Simulation summary

Li₃Rh₂Ge (P-3m1)
functional: DFT (r2SCAN)
bulk modulus B: 82 GPa

Hg3SnF6 (C2/m)
functional: B3LYP
enthalpy of formation: -1.8 eV per atom

NpO₃ (neptunium trioxide) (R-3c)
functional: r²SCAN with the gap of HSE06, with independent particles
optical constant k of the film at 248 nm: 1.16
film RI at 248 nm: 2.07

alpha-zinc orthophosphate
functional: DFT (r2SCAN)
max. principal κL (300 K, BTE, r2SCAN): 2.59 W m-1 K-1

K₄Ga₃AlO₈ (Pca2₁)
functional: DFT (r2SCAN)
ΔE vs. competing phases: 2 meV atom⁻¹

half-Heusler FeZrTe
functional: r²SCAN+rVV10
enthalpy of formation: -0.5 eV per atom

Fe₅Co₂Ni (I4/mmm)
functional: DFT (r2SCAN)
largest atomic magnetic moment: 3.04 Bohr magnetons
magnetization: 2.38 T
unsigned degree of spin polarisation at EF: 56 %
FM stabilisation energy against the most favourable competing order: 192 meV per magnetic atom

CsSiI3 (R3m)
functional: DFT (r2SCAN)
high-frequency dielectric constant: 7.59

ZnIn₂SnP₄ (I-42m)
functional: hybrid DFT (HSE06)
theoretical lowest direct bandgap: 1.46 eV
theoretical E_gap with SO coupling: 1.43 eV

CsBa₂Pd₂Si₁₅ (Imma)
functional: DFT (r2SCAN)
G-modulus: 37 GPa
modulus of elasticity in tension: 96 GPa

RbCuTeS₃ (Pbca)
functional: r²SCAN+rVV10
mass per unit volume: 4.13 g/cm³
ΔE vs. competing phases: 7 meV atom⁻¹
E_coh: 3.32 eV per atom

CuV₃O₈ (P-1)
functional: Boltzmann equation in r²SCAN
remark: without scattering by spins
κL anisotropy (max/min) at room temperature from the r²SCAN phonon BTE: 2.07
lowest directional κL at room temperature (r2SCAN, phonon BTE): 4.16 W m-1 K-1
avg. lattice thermal conductivity (LTC) at room temperature with the r2SCAN meta-GGA: 6.95 W m-1 K-1

Ca₃Al₆N₈ (Pbam)
functional: DFT (r2SCAN)
atomic volume: 12 Å³ per atom

Mg2CdZn2Se5 (Imm2)
functional: hybrid DFT (HSE06)
theoretical lowest direct bandgap: 2.46 eV
theoretical E_gap with SO coupling: 2.39 eV

NiPd₄O₅ (Ama2), temperature: 300
functional: Boltzmann equation in r²SCAN+U
remark: without scattering by spins
average lattice thermal conductivity at room temperature (r2SCAN+U): 34.4 W m-1 K-1
lattice thermal conductivity along the least conductive direction at room temperature (BTE, r2SCAN+U): 28.09 W m-1 K-1
ratio of κph along the most conductive direction to that along the least conductive (300 K, Boltzmann equation, r²SCAN+U): 1.47

TlGaO₂ (Ima2)
functional: r²SCAN+rVV10
mass per unit volume: 8.25 g/cm³
ΔE vs. competing phases: -11 meV atom⁻¹
E_coh: 4.38 eV per atom